We ran r2SCAN meta-GGA on an antimony-on-arsenic substitution (site 3 of 3) in Y2CoNi3As4 (C222, #21) (1 in 12) and found that its lattice constant a is 5.848 Å, its lattice parameter b is 5.854 Å, its lattice parameter c is 9.463 Å, its mean dopant–neighbour distance over the 5 closest atoms is 2.526 Å and its volume change per atom is 1.843 %. When TaPt2 (Pnma) is calculated with r2SCAN meta-GGA, the density of states within about 0.4 eV of the Fermi energy is 0.519 states/eV per atom. When PdNb2Se6 (C2/m, #12) is calculated with HSE06+D3(BJ), the density of states within about 0.4 eV of the Fermi energy is 0.127 states/eV per atom. When a neutral vacant silicon site (site 2 of 4) in Sn3Si4 (C2/m, #12) (42-atom cell) is calculated with r2SCAN meta-GGA, the average outward relaxation of the first-neighbor shell around the defect is -0.388 Å and the max. displacement of host atoms is 0.596 Å. We ran GGA-PBEsol on neutral interstitial gadolinium in CsGdS2 (R-3m, #166) (28-atom cell) (remark: doubtful) and found that its M_tot per cell is 56.07 μ_B and its maximum spin magnetic moment on a single atom is 6.897 μ_B. When a neutral vacant aluminum site in BaCaCuAl (R3m, #160) (28-atom cell, from the pure elements) is calculated with MACE-MPA-0 (machine-learned potential), the energy of formation is 0.79 eV. We ran HSE06 hybrid DFT on the (110) surface plane of Ta5Mn4Fe (P4/mmm, #123) (4.3 Å film) (remark: doubtful) and found that its near-EF spin polarization is -25.56 %. We ran r2SCAN meta-GGA on a manganese-on-iridium substitution (next to 8 Ir and 4 Rh) in VIr6Rh (P4/mmm, #123) (1 in 24) and found that its density of states within about 0.4 eV of the Fermi energy is 0.858 states/eV per atom, its near-EF spin polarization is 1.64 %, its M_tot per cell is 3.931 μ_B and its maximum spin magnetic moment on a single atom is 3.717 μ_B.